Calculated properties

GeSiCSn in P3m1, under an applied pressure of 5 GPa
functional: DFT (r2SCAN)
ΔV/V0: -4.401 %

ZrIn2Ga in I4/mmm, under an applied pressure of 1.5 GPa
functional: DFT (r2SCAN)
ΔV/V0: -1.551 %

arsenic trioxide in P31c, under an applied pressure of 7.5 GPa
functional: DFT (r2SCAN)
ΔV/V0: -19.82 %

Pb4MgS5 in R-3m, under an applied pressure of 0.5 GPa
functional: hybrid DFT (HSE06)
ΔV/V0: -0.799 %

lithium peroxide in P-6m2, under an applied pressure of 12 GPa
functional: DFT (r2SCAN)
ΔV/V0: -10.24 %

ZrSSe in P3m1, at 4.5 GPa
functional: r2SCAN+D3(BJ)
ΔV/V0: -9.249 %

chalcopyrite zinc silicon phosphide, under an applied pressure of 5 GPa
functional: DFT (r2SCAN)
ΔV/V0: -4.690 %

h-boron nitride in P63/mmc, under an applied pressure of 6 GPa
functional: r2SCAN+rVV10
ΔV/V0: -9.469 %

CrFe2Pd2 in I4/mmm, under an applied pressure of 3 GPa
functional: DFT (r2SCAN)
remark: doubtful
ΔV/V0: -2.012 %

GaAlN2 in P3m1, at 9 GPa
functional: DFT-PBEsol
ΔV/V0: -4.126 %

Pb2SSe in I41/amd, under an applied pressure of 1 GPa
functional: hybrid DFT (HSE06)
ΔV/V0: -1.774 %